FePd₁₂Ti₃ in P6̄m2, neutral Bᵢ center, 48-atom supercell, referenced to the pure elements / optPBE-vdW (remark: doubtful: it includes the strain energy of another functional's geometry) / defect formation energy: 0.81 eV
HfN₈Nb₅Ta₂ in P1, neutral Vac_N center (site 2 of 8), 32-atom supercell, referenced to the pure elements / r2SCAN+SOC (remark: doubtful: it includes the strain energy of another functional's geometry) / defect formation energy: 3.00 eV
Sb2SeTe2 in P-1, neutral Te vacancy (site 1 of 3), 30-atom cell, from the pure elements / r2SCAN+D3(BJ) (remark: doubtful: it includes the strain energy of another functional's geometry) / defect formation energy: 1.41 eV
AlAs₃In₅P₃ in P1, neutral Pᵢ center, 24-atom supercell, referenced to the pure elements / DFT-r2SCAN / defect formation energy: 2.46 eV
TaMo in P4/nmm, neutral Mo vacancy (14-fold site), 32-atom cell, Ta-rich / DFT-PBEsol / defect formation energy: 3.69 eV
AlCu₃Ti₂ in P6₃/mmc, neutral Vac_Al center, 36-atom supercell, referenced to the pure elements / DFT-HSE06 (remark: doubtful: it includes the strain energy of another functional's geometry) / defect formation energy: 2.77 eV
Cr₂O₄Ti in Fddd, neutral Vac_Cr center, 28-atom supercell, referenced to the pure elements / DFT-PBEsol (remark: doubtful) / defect formation energy: 1.53 eV
MoTe₈TiW₂ in Pmm2, neutral Cuᵢ center, 24-atom supercell, referenced to the pure elements / rVV10 / defect formation energy: 1.05 eV
BaGe₂PtSn in I4mm, neutral Ge_Pt center, 25-atom supercell, referenced to the pure elements / TM (remark: doubtful: it includes the strain energy of another functional's geometry) / defect formation energy: 1.47 eV
NbTe₄W in P3̄m1, neutral Vac_W center, 48-atom supercell, referenced to the pure elements / rVV10 / defect formation energy: 1.90 eV
Mg₃S₅Se₂Zn₄ in R3m, neutral Cuᵢ center, 42-atom supercell, referenced to the pure elements / WC (remark: doubtful: it includes the strain energy of another functional's geometry) / defect formation energy: 2.90 eV
IrKLi₆O₆ in R3̄m, neutral Vac_Li center, 28-atom supercell, referenced to the pure elements / optB88-vdW (remark: doubtful: it includes the strain energy of another functional's geometry) / defect formation energy: 2.99 eV
ordered Hg₀.₂₅Zn₀.₇₅S₀.₂₅Te₀.₇₅ in P3m1, neutral Zn_Te center (next to 4 Zn), 32-atom supercell, referenced to the pure elements / PET-OMat-S (machine-learned potential) / defect formation energy: 2.93 eV
ordered In₀.₂₅Al₀.₇₅As₀.₂₅Sb₀.₇₅ in Pm, neutral As_Sb center (next to 4 Al), 32-atom supercell, referenced to the pure elements / PET-OMat-S (machine-learned potential) / defect formation energy: -0.35 eV
ordered Na₀.₇₅Li₀.₂₅I in Cmmm, neutral Vac_Na center (site 1 of 2), 32-atom supercell, referenced to the pure elements / DFT (LDA) (remark: doubtful: it includes the strain energy of another functional's geometry) / defect formation energy: 3.61 eV
Ir₇Zn in Fm3̄m, neutral Ir_Zn center, 32-site supercell, μ_Ir at the Ir-rich limit / SCAN+rVV10 (remark: doubtful: it includes the strain energy of another functional's geometry) / defect formation energy: 0.31 eV
MgInVCl6 in P312, neutral V interstitial, 27-atom cell, from the pure elements / MACE-MPA-0 (machine-learned potential) (remark: doubtful: it relaxed to a cell whose proportions differ from the given one's by over 8%) / defect formation energy: -0.28 eV
O₄SbSc in I4₁md, neutral Vac_Sb center, 24-atom supercell, referenced to the pure elements / PET-OMat-S (machine-learned potential) / defect formation energy: 12.21 eV
Al₃Au₈La₃ in P1̄, neutral Vac_Au center (site 3 of 4), 28-atom supercell, referenced to the pure elements / r2SCAN+SOC (remark: doubtful: it includes the strain energy of another functional's geometry) / defect formation energy: 1.77 eV
GeLa₅Si₂ in Fmmm, neutral Vac_La center (14-fold site), 32-atom supercell, referenced to the pure elements / BEEF-vdW (remark: doubtful: it includes the strain energy of another functional's geometry) / defect formation energy: 0.88 eV
Sc2Ag2SnS6 in C2/m, neutral S-on-Ag antisite, 33-atom cell, from the pure elements / DFT-HSE06 (remark: doubtful: it includes the strain energy of another functional's geometry) / defect formation energy: 2.16 eV
InNOZn in Pmc2₁, neutral Vac_In center, 32-atom supercell, referenced to the pure elements / MACE-MPA-0 (machine-learned potential) / defect formation energy: 4.53 eV
ordered Mg₀.₅Hg₀.₅Te in P4̄m2, neutral Vac_Mg center, 32-atom supercell, referenced to the pure elements / r2SCAN+SOC (remark: doubtful) / defect formation energy: 3.37 eV
CoNi6Ge4 in P3m1, neutral Ge interstitial, 33-atom cell, from the pure elements / MACE-MPA-0 (machine-learned potential) / defect formation energy: 0.01 eV
indium orthoarsenate in Cmcm, neutral Vac_In center, 36-atom supercell, referenced to the pure elements / DFT-HSE06 (remark: doubtful) / defect formation energy: 10.01 eV
Al₆Ti in C2/m, neutral Vac_Al center (next to 10 Al and 2 Ti), 56-site supercell, μ_Ti at the Ti-rich limit / PET-OMAD-S (machine-learned potential) / defect formation energy: 1.32 eV
MgN₄Sc₂Sn in Pmm2, neutral Vac_Sc center (site 2 of 2), 32-atom supercell, referenced to the pure elements / DFT-HSE06 (remark: doubtful: it includes the strain energy of another functional's geometry) / defect formation energy: 10.72 eV
Mg4As3 in I-43d, neutral Mg interstitial, 56-atom cell, Mg-rich / DFT-r2SCAN / defect formation energy: 0.15 eV
In₈RhSc₂ in P4/mmm, neutral Vac_In center (site 2 of 3), 33-atom supercell, referenced to the pure elements / SCAN+rVV10 (remark: doubtful: it includes the strain energy of another functional's geometry) / defect formation energy: 1.02 eV
VRu2Ga in Fm-3m, neutral V-on-Ga antisite, 32-atom cell, from the pure elements / DFT-r2SCAN / defect formation energy: 0.79 eV
ordered CdS₀.₆₂₅Te₀.₃₇₅ in Cm, neutral Vac_Te center (site 3 of 3), 32-atom supercell, referenced to the pure elements / DFT-PBEsol / defect formation energy: 1.90 eV
ordered AgTe₀.₅S₀.₅ in Cmc2₁, neutral Vac_Ag center (next to 3 Ag, 1 S and 2 Te), 32-atom supercell, referenced to the pure elements / DFT-PBEsol / defect formation energy: -0.08 eV